Formula & Symmetry & Case & Theory & Remark & Result \\
\hline
CHC overlayer on Ir(111) & - & supercell area of 1.03 nm² & rev-vdW-DF2 & the surface itself rearranges & work function (8.7 per nm²) 4.20 eV; mean Bader charge per adsorbate (8.7 per nm²) -0.41 e \\
the gas-phase abstraction SiCl4 + SiH3 → SiCl3 + SiH3Cl & - & - & r2SCAN-D4//ωB97X-D3(BJ) & the same calculation in ωB97M-V missed its lab check on activation energies & activation enthalpy at 298 K (from separated reactants, doublet path) 49.7 kJ/mol \\
aniline adsorbed on Si(111), with one Cl on each top Si atom & - & coverage 0.87 × 10¹⁴ cm⁻², molecular state & HSE06-D3//r2SCAN+rVV10 & not checked against measurements & adsorption energy (negative if bound) -0.43 eV \\
TiCl$_{4}$ adsorbed on bare rutile-phase TiO$_{2}$(110) & - & coverage 0.87 per nm², reacted: split into TiCl2 (on O) and 2 × Cl (on Ti), 2 Ti-Cl bonds opened & rev-vdW-DF2//r2SCAN+rVV10 & not checked against measurements; depends on the slab's thickness; other products may be lower & reactive adsorption energy from the gas (negative if exothermic) -1.72 eV \\
dissociative ionization of gas-phase TiClBr$_{2}$ by electron impact to give TiClBr⁺ + Br + 2e⁻ & - & - & r2SCAN-D4//ωB97X-D3(BJ) & not checked against measurements & thermochemical threshold energy at 0 K 11.90 eV \\
reaction Ru(tmm)(CO)3* → Ru(CO)3* + tmm* on Ru/Si-terminated CsCl-type RuSi(110) & - & tmm: trimethylenemethane & rev-vdW-DF2 & the saddle is mainly another motion than the bond's breaking & Ru-C distance in the transition state (breaking bond) 2.79 Å; magnitude of the transition state's imaginary frequency (rigid slab) 44 cm-1; net Bader charge on the adsorbate in the transition state -0.88 e; zero-point correction to the forward barrier -0.12 eV \\
polar orthorhombic (Pca21) Hf0.5Zr0.5O2 with Ti on 6.25% of the cation sites & - & clamped to the polar phase's (111) plane at -2% biaxial strain, in its own lowest orientation, one quasi-random Hf15Zr15Ti2O64 cell & LDA & not checked against measurements & calculated band gap (counting any defect levels) 3.11 eV \\
beta-Ga2O3 & C2/m & interstitial N & r2SCAN with HSE06 band edges & a lower state may be missing; the host's gap may be too narrow & transition level above valence band (+1/0) 2.15 eV; transition level below conduction band (+1/0) 2.05 eV; transition level above valence band (0/-1) 3.85 eV; transition level below conduction band (0/-1) 0.35 eV \\
ferroelectric orthorhombic (Pca2_1) HfO$_{2}$ with 6.25% uncompensated oxygen vacancies (per O site) & - & mechanically free Hf$_{32}$O$_{60}$ cell, single-domain switching by way of Pbcm, oxygen traversing the cation layers & PBEsol & not checked against measurements & switching barrier 112.4 meV per formula unit; energy of the reversed state relative to the start, with the dopants left in place 0.0 meV per formula unit; spontaneous polarization (half the charge switched along c) 65.1 μC/cm² \\
gaseous SiI3N(C(CH3)(NCH(CH3)2))(CH(CH3)2) & - & - & PBE0-D3(BJ) & - & Si-N distance 1.81 Å; shortest Si-I distance 2.490 Å; longest Si-I distance 2.56 Å \\
CoCl$_{2}$(10$\bar{1}$4) slab & - & reaction CoBr* + Cl* → Co vacancy + CoClBr(g) at a top Co atom (originally bonded to 5 Cl), 1.49 nm² supercell & ωB97M-V//r2SCAN+rVV10 & not checked against measurements & desorption energy of the etch product 3.08 eV \\
low-density non-crystalline InGaZnO$_{4}$ (mass density 5.24 g/cm³) & - & Ga atom (bonded to 4 O at 1.82 to 1.89 Å), quenched sample no. 8, free of defects & HSE06 on r2SCAN geometries & such values missed their lab check; a learned potential made the glass & quadrupole coupling C_Q of ⁷¹Ga 11.8 MHz \\
the reaction Rh(CH2CHCH)(CO)2* → Rh(CO)2* + CH2CHCH* on Al/Rh-terminated RhAl(110) & - & - & r2SCAN+rVV10//rev-vdW-DF2 & the same calculation in rev-vdW-DF2 missed its lab check; the saddle has no imaginary mode on a rigid slab & activation barrier from the adsorbed reactant 0.41 eV \\
wurtzite GaN with Mg on 16.7% of the cation sites and Ti on 16.7% of the cation sites & - & (0001) film at 0% biaxial strain, one quasi-random Ga32Mg8Ti8N48 cell & LDA & not checked against measurements & lattice constant a 3.203 Å; lattice constant c 5.137 Å \\
gaseous Gd(C8H17N2)3 (C8H17N2 has SMILES CC[N-]C(C)=NC(C)(C)C) & - & from the crystal with space group P21/c, 4 formula units per primitive cell & rev-vdW-DF2 & - & dipole moment 0.42 D; mean Gd-N bond length 2.403 Å \\
the gas-phase dissociative ionization e⁻ + W(iPr)Cl5 → W(iPr)Cl4 + Cl⁺ + 2 e⁻ & - & - & B2GP-PLYP-D3(BJ)//ωB97X-D3(BJ) & not checked against measurements & thermochemical threshold energy at 0 K 15.00 eV \\